A (100) slab of Pb<sub>3</sub>SnSe<sub>4</sub> (I4/mmm, No. 139) (15.2 Å thick film) was studied in DFT-r2SCAN, where its E<sub>vac</sub> − E<sub>VBM</sub> equals 4.18 eV.

Within HISS+SOC, the (100) surface of HgGeSe (P21/m) (3.9 Å film) is found to have an E<sub>vac</sub> − E<sub>VBM</sub> of 5.29 eV.